DFT results

We ran detailed balance with unit sticking on r²SCAN+rVV10//rev-vdW-DF2 on NbI3 adsorbed on Si-terminated NbSi2(10-12) (remark: the same calculation in rev-vdW-DF2 missed its lab check on binding energies; the surface itself rearranges) and found that its log10 of the desorption rate constant in s⁻¹ (200 °C) is -34.6, its log10 of the desorption rate constant in s⁻¹ (300 °C) is -25.2 and its log10 of the desorption rate constant in s⁻¹ (400 °C) is -18.7.

We ran HSE06 on r²SCAN geometries on an O atom (bonded to 4 Zn at 1.92 to 2.11 Å) in amorphous GaZnO_x (Ga/Zn = 1/5) (quenched structure 1, no defects) (remark: such values missed their lab check; a learned potential made the glass) and found that its quadrupole coupling C_Q of ¹⁷O is 3.13 MHz.

When a free-standing (110) nanofilm (thickness 0.75 nm) of CoSi2 in #225 (4-monolayer film, J ∥ [1-10], 300 K) is calculated with PBEsol on rescaled r²SCAN geometries (remark: not checked against measurements), the ballistic conductance per width is 7.30 G₀/nm, the ballistic conductance per cross-sectional area is 0.753 ×10¹⁵ S/m², the ratio to the bulk's ballistic conductance per area is 0.937 and the ratio to the bulk's conductivity (at the same constant relaxation time) is 0.576.

We ran dielectric-dependent range-separated hybrid r²SCAN on an adatom of O on free-standing monolayer PdS2 (pentagonal) and found that its most stable charge with Fermi level in mid gap is 0.00 e and its only stable charge is 0.00 e.

When the appearance of Cl⁺ from gaseous ZnCl2(OH2) under electron impact (co-products: ZnCl(OH2) + 2 e⁻) is calculated with B2GP-PLYP-D3(BJ)//ωB97X-D3(BJ) (remark: not checked against measurements), the thermochemical threshold energy at 0 K is 17.39 eV.

We ran HSE06 on r²SCAN geometries on an O atom (bonded to 1 In and 3 Zn; 2.70 Å from the defect) at an O vacancy holding one H (charge -1; as H on metal; the missing O was bonded to 1 In and 3 Zn; nearest metals Zn at 1.5 Å, Zn at 1.8 Å, In at 2.0 Å, Zn at 2.5 Å and Zn at 3.1 Å) in amorphous InZnO_x (In/Zn = 1/3) (remark: such values missed their lab check; a learned potential made the glass; it may ionize in a larger cell; metals trap two of the electrons, and in HSE06 such forms are almost never as stable as charge +1) and found that its quadrupole coupling C_Q of ¹⁷O is 2.32 MHz.

When the reaction Si3H8* + Cl* → SiH3SiH2SiH2* + HCl* on Mo/Si-terminated tetragonal MoSi2(110) is calculated with harmonic transition-state theory on r²SCAN+rVV10//rev-vdW-DF2 (remark: the same calculation in rev-vdW-DF2 missed its lab check on barriers; a bond is so stretched that an adsorbate may be little more than its pieces), the log10 of the backward rate constant in s⁻¹ (300 °C, per site at unit coverages) is 10.8.

We ran RPBE ΔSCF on r²SCAN+rVV10 geometries on a surface Mo atom (bonded to 10 Mo, and to Cl of the adsorbate; 0.1 Å above the adsorbate-free surface's top heavy atom; one of 2 alike) beside intact adsorbed Si(nPr)Cl3 on bare Mo(110) (coverage 0.89 per nm²) (remark: its lab check passed, but had no case like this; at best metastable, as a reacted form is lower) and found that its core-level Mo 3d5/2 binding energy (from the Fermi level, calibrated to one measured line) is 227.72 eV and its core-level Mo 3d5/2 binding-energy shift (relative to the substrate's own line) is -0.18 eV.

When an O atom (in C9H21O6Ti; bonded to 2 O) of the adsorbed product of the step O-Ti(OiPr)3* + O3 → O-Ti(OiPr)2(OCMe2-OOOH)* (earlier: Ti(OiPr)4 binds at O-H and loses OiPr as iPrOH) on hydroxylated anatase TiO2(001) slab with 4.7 terminally bound OH per nm² of surface (adsorbate coverage of 0.78 per nm²) is calculated with HSE06 ΔSCF on r²SCAN+rVV10 geometries (remark: its lab check passed, but had no case like this; the real surface's full reconstruction is left out; the product may have lower forms; less sure, as electrons probably drifted into a level that the hole pulls down), the core-level O 1s binding energy (from the vacuum level of the adsorbate-free surface, calibrated to one measured line) is 539.98 eV and the core-level O 1s binding-energy shift (relative to the substrate's own line) is 4.22 eV.

We ran DFT-r2SCAN on Co-doped monoclinic Hf0.5Zr0.5O2 (P21/c) with Co on 9.38% of cation sites and charge-compensating vacancies on 4.69% of O sites (cell and ions relaxed to zero stress, single Zr15Hf14Co3O61 SQS cell) and found that its mean static permittivity (at fixed strain) is 18.0, its lowest principal static permittivity (at fixed strain) is 15.8, its middle principal static permittivity (at fixed strain) is 18.8 and its highest principal static permittivity (at fixed strain) is 19.4.

When the reaction SiCl4 → SiCl3* + Cl* (dissociative adsorption) on bare Ru(0001) (1.01 nm² cell) is calculated with r²SCAN+rVV10 (remark: not checked against measurements; other bonds change too), the reaction energy (from the separated reactants to the product) is -3.46 eV.

When the nearest metal to an H on metal at an O vacancy holding one H (charge -1; with two electrons trapped on metals) in amorphous InGaZnO_x (In/Ga/Zn molar ratio 1/3/2) is calculated with LAK ΔSCF on r²SCAN geometries (remark: not checked against measurements; a learned potential made the glass; without the cell's charged background, about 0.2 eV higher per unit of positive charge; some sites may ionize in a larger cell; some sites aren't minima in HSE06; some sites include a lasting rearrangement of the glass; most sites are probably less stable than at charge +1), the core-level Zn 2p binding-energy shift (relative to its element's mean in the defect-free film, mean over 6 sites where that is Zn) is -0.07 eV, the core-level Zn 2p binding-energy shift (relative to its element's mean in the defect-free film, lowest of 6 sites where that is Zn) is -0.45 eV and the core-level Zn 2p binding-energy shift (relative to its element's mean in the defect-free film, highest of 6 sites where that is Zn) is 0.16 eV.

When gaseous Fe(PF3)3 (name: tris(trifluorophosphine)iron) is calculated with ωB97M-V without VV10//ωB97X-D3(BJ) (remark: not checked against measurements), the mean static electronic polarizability is 15.3 Å³.

When HF2⁻-induced splitting of MoO2(OH)-OMoO2OH (MoO3 model cluster) at its Mo–O bond under aqueous conditions (with 3 extra explicit water molecules and 1 M etchant, route where the new group first attaches to the metal) is calculated with ωB97M-V/SMD//B3LYP-D4 (remark: this method missed its lab check; includes the metal's uptake of water; the metal may hold too few waters; forms with a further bridge, which can be much lower, were left out), the electronic energy of the reactant complex relative to the separated reactants is -76.9 kJ/mol, the electronic energy of the first transition state relative to the separated reactants (Mo-F forms and H transfer) is -74.8 kJ/mol, the electronic energy of the first intermediate relative to the separated reactants (with the bond whole and a new group other than water on the metal) is -101.6 kJ/mol, the electronic energy of the second transition state relative to the separated reactants (Mo-F forms and H transfer) is -96.6 kJ/mol, the electronic energy of the second intermediate relative to the separated reactants (with the bond whole and a new group other than water on the metal) is -127.9 kJ/mol and the electronic energy of the third transition state relative to the separated reactants (Mo-O breaks) is -90.2 kJ/mol.

When the 180° domain wall on (10-10) in R3c LiTaO3 (the X wall, at +2% biaxial strain across the polar axis) is calculated with DFT-r2SCAN, the wall width 2ξ of a tanh profile is 2.6 Å.

We ran ωB97M-V//ωB97X-D3(BJ) on the unimolecular decomposition FeH(CO)2⁻ → H + Fe(CO)2⁻ in vacuum (remark: not checked against measurements; unsure, as CCSD(T) disagrees; spin-contaminated; a ground state's spin is unsure) and found that its dissociation energy at 0 K is 3.10 eV.